Simulation summary

With HSE06 on r²SCAN geometries, we obtain for an In atom (neighbours O at 2.09, 2.18, 2.21, 2.29 and 2.29 Å; nearest metal Ga at 2.96 Å; 1.85 Å from the defect) at an O vacancy (charge +2; the missing O was bonded to 2 In and 1 Ga; nearest metals In at 1.9 Å, In at 2.5 Å, Ga at 2.7 Å, Ga at 3.4 Å and In at 3.8 Å) in low-density amorphous structure of InGaZnO₄ at 4.75 grams per cubic centimetre (remark: such values missed their lab check, which had only other elements; a learned potential made the glass) a ¹¹⁵In C_Q of -267 MHz and an asymmetry parameter of the nuclear quadrupole interaction of 0.37.